PBE+D3 run on CuAu-ordered In₀.₅Ga₀.₅Sb finished: mean atomic volume = 32.2 Å^3/atom